* bare NiAl(110), ordered monolayer of the carboxylic acid C8H8O2 (R-COOH → RCOO* + ½ H2, R = benzyl): optB88-vdW on rev-vdW-DF2 geometries (remark: this kind of calculation missed its lab check) grafting density that minimizes the energy per molecule (candidates 3.46 and 4.33) 3.46 molecules/nm²